DFT results

shorted capacitor of wurtzite Al0.67Sc0.33N (0001) on Pt(111) and under Ti-ended TiN(111), 8 cation planes thick, ordered alloy with zigzag chains of the rarer cation, fcc Pt and rock-salt TiN strained to fit the film, abrupt single-domain model, polarized toward the top interface, planes counted from the interface that the polarization points away from by r2SCAN+rVV10 (remark: not checked against measurements; the top electrode is strained by up to 5.6%) → out-of-plane polar shift between the cation and anion sublattices at cation layer 1 0.43 Å, out-of-plane polar shift between the cation and anion sublattices at cation layer 2 0.50 Å, out-of-plane polar shift between the cation and anion sublattices at cation layer 3 0.50 Å, out-of-plane polar shift between the cation and anion sublattices at cation layer 4 0.50 Å, out-of-plane polar shift between the cation and anion sublattices at cation layer 5 0.50 Å, out-of-plane polar shift between the cation and anion sublattices at cation layer 6 0.50 Å
one ruthenium atom replacing titanium at a lattice site 1.3 Å below the terminating aluminum layer of the gamma-phase TiAl (110) surface, indexing convention: 4 atoms per unit cell by r2SCAN+rVV10 on rescaled rev-vdW-DF2 geometries (remark: the same calculation in rev-vdW-DF2 missed its lab check on pure metals; the slab may have a lower magnetic state) → energy to replace one titanium atom with ruthenium using the elemental solids as reservoirs -0.47 eV, segregation energy ΔE_seg referenced to a like site 4.2 Å beneath the surface (negative values favour this site) -0.48 eV
O dangling bond on a single Si near the SiO2/Si(001) interface (model 2), 3.4 Å into the amorphous SiO2 from interface 2, total charge 0, reaction: O-H + H′2 → O-H′ + HH′ by RPBE (remark: one path at one site in one model; the same calculation in HSE06 missed its lab check) → relative energy of the initial configuration (zero: neutral passivated defect alone + gaseous H2) 0.72 eV, energy of the transition state with respect to a lone neutral passivated site and a free H2 molecule 3.16 eV, final-state energy relative to the isolated neutral passivated site and gas-phase H2 0.68 eV
SiF2CH3* dissociation into CH3* and SiF2* on Ir(111) by r2SCAN+rVV10//rev-vdW-DF2 (remark: not checked against measurements) → reaction energy E_rxn, non-interacting separate adsorbates -0.36 eV
alpha-Al2O3 (space group R-3c), point defect Li_Al by HSE → zero-phonon line (ZPL) for electron capture at q = -1 6.66 eV, E_rel (e⁻ capture at q = -1) 1.40 eV, mean phonon energy ħω for electron capture at q = -1 78 meV, lower bound on the Huang–Rhys factor S for electron capture in charge state -1 18.0, classical electron capture barrier ΔE_b (initial charge -1) 4.92 eV, vertical emission energy for radiative electron capture by the -1 state 5.26 eV
HfO2 (Pca2₁), (001) film, ε_biax = +1%, homogeneous ferroelectric switching, oxygen-crossing path, Pbcm intermediate structure by GGA-PBEsol (remark: not checked against measurements) → energy barrier to polarisation reversal, ΔE_b 171.7 meV per formula unit, ferroelectric polarization P_s along c, half of the total reversal 2P_s 68.7 μC cm⁻²
antiparallel bilayer PtSe2 with AbC AcB stacking, stacking written from the bottom layer up, anion sites capitalized, field D/ε0 applied normal to the layers, positive toward the top, no relaxation in the field by HSE06 on r2SCAN+rVV10 geometries (remark: not checked against measurements) → area-normalized OOP electronic polarizability over ε_0 (slope of the potential step ΔV vs. applied field) 9.87 Å
gaseous SiMe(OH)3, name: trihydroxy(methyl)silane by binary-encounter-Bethe (BEB) theory on Hartree-Fock orbitals with an ωB97M-V threshold (remark: not checked against measurements) → total electron ionization (EI) cross-section maximum 10.3 Å², electron energy at which the ionization cross section peaks 88 eV
IrLi (space group P-6m2), monocrystalline, zero surface specularity, mean over crystallographic orientations by r2SCAN + a Boltzmann size-effect model (remark: not checked against measurements; its bulk resistivity comes from a calculation that missed its lab check) → thin-film resistivity at 295 K and 5 nm thickness 919 uOhm cm, thin-film resistivity at 295 K and 10 nm thickness 667 uOhm cm, thin-film resistivity at 295 K and 20 nm thickness 534 uOhm cm, thin-film resistivity at 295 K and 50 nm thickness 458 uOhm cm
amorphous Si3N4, surface groups: 4.3 NH2/nm² + 4.3 NH/nm², reaction N-H* + HfCpCl3 → N-Hf(C5H5)Cl2* + HCl (HfCpCl3 = trichloro(cyclopentadienyl)hafnium), at a gas pressure of 10 Pa, in a 1.16 nm² simulation cell by transition-state theory on ωB97M-V//r2SCAN+rVV10 (remark: r2SCAN+rVV10 missed its lab check on sticking probabilities; its edge-sharing tetrahedra may be unusually reactive; one patch of a glass that a learned potential made; the adsorbed by-product has given its proton to another atom; the slab has a lower form) → log10 of the site-normalised net rate (s⁻¹) at 150 °C, parallel reactions not considered 2.4, log10 of the site-normalised net rate (s⁻¹) at 250 °C, parallel reactions not considered 3.1, log10 of the site-normalised net rate (s⁻¹) at 350 °C, parallel reactions not considered 2.1, log10 of the site-normalised net rate (s⁻¹) at 450 °C, parallel reactions not considered 1.3
unsupported (110) nanosheet comprising 3 cationic layers of c-ZrO2 (Fm-3m), no adsorbates, symmetry imposed by HSE06 on r2SCAN+rVV10 geometries (remark: not checked against measurements; keeps its phase only while its symmetry is held; the k-mesh can miss a band edge) → electron affinity from the bulk CBM, averaged over both surfaces 1.28 eV
α-GeTe (space group R3m), point defect Na_Ge by HSE (remark: this method missed its lab check) → highest stable charge state 0.00 e, lowest charge state that is stable -1 e
F segregant at the Ti-terminated Ru(0001)/TiN(111) coincidence interface, preferred interstitial site, one solute in every 1.01 nm², 16:13 surface cells coincident, 13.9° twist, TiN lattice strained by 0.3% and 0.3% by r²SCAN (remark: not checked against measurements; an idealized interface, with no sites tried inside the TiN) → segregation energy relative to a substitutional site in bulk Ru (negative = favorable segregation) -3.58 eV
Si(111), with one H on each top Si atom, ordered monolayer of the alkyne C12H5F17 (Si-H* + R-C≡CH → Si-CH=CHR*, R = 1H,1H,2H,2H-perfluorodecyl), 2.61 molecules per nm², 1 per cell by rev-vdW-DF2 (remark: this kind of calculation missed its lab check; such tilts were far too large) → chain tilt with respect to the substrate normal 48 degrees
gas-phase reaction SiBr3N(CH3)2 → CH3NCH2 + SiHBr3 by ωB97M(2)//PBE0-D3(BJ) (remark: not checked against measurements) → enthalpy change for the reaction at 298 K 167.9 kJ/mol
bare Mo(110) surface, reaction Ru(EtCp)2 → C14H17Ru* + H* (by C-H scission; Ru(EtCp)2 = bis(ethylcyclopentadienyl)ruthenium) at a full inhibitor layer of trimethoxy(propyl)silane (bound by Si(nPr)(OMe)3 → SiC5H13O2* + CH2O* + ½ H2; 2.0 per nm²), less one molecule per cell,, cell footprint 1.54 nm² by optB88-vdW//r2SCAN+rVV10 (remark: not checked against measurements) → ΔE_TS (vs. separated reactants) -1.73 eV, surface reaction barrier starting from the adsorbed state 0.05 eV, inhibitor-induced shift in transition-state energy (inhibited minus uninhibited surface, each at its best site) 0.76 eV, ΔE, separated reactants → adsorbed products -2.85 eV